Calculated properties

We ran HSE on interstitial Ti in cubic lanthanum sesquioxide (Ia-3, #206) and found that its shortest Ti–O bond length, q = +4 is 1.80 Å, its shortest Ti–O bond length, q = +3 is 1.92 Å, its shortest Ti–O bond length, q = +2 is 2.04 Å, its shortest Ti–O bond length, q = +1 is 2.34 Å and its shortest Ti–O bond length, q = 0 is 2.28 Å.